Simulation summary

1. rubidium yttrium thallium telluride RbY₂TlTe₄ (P-6m2, hexagonal): DFT (PBEsol) lowest optical-branch frequency at the BZ center (negative for an imaginary mode) 31.85 cm^-1, mean electronic dielectric constant ε∞ 8.347, lattice thermal conductivity (κxx + κyy + κzz)/3 at 300 K 1.093 W m⁻¹ K⁻¹, κL perpendicular to c at 300 K 1.326 W m⁻¹ K⁻¹, c-axis lattice thermal conductivity at 300 K 0.627 W m⁻¹ K⁻¹, average κL at 300 K (isotopically pure) 1.096 W m⁻¹ K⁻¹
2. Zr-Co compound Zr₂Co (I4/mcm, tetragonal): hybrid DFT (HSE06) mean density of states in a window of roughly ±0.2 eV centred on EF 0.724 states/eV per atom
3. ordered Mg₀.₂₅Hg₀.₅Zn₀.₂₅Te (I-42m, tetragonal): DFT (r2SCAN) V/N 33 Å3/atom
4. Ge3Si6C (Cm): DFT (PBEsol) ΔHf 0.2 eV atom⁻¹